Calculated properties

formula; symmetry; functional; calculated smallest same-k valence-to-conduction gap with SOC [eV]
Cl6CuK2Sb; P1; r2SCAN+rVV10; 2.01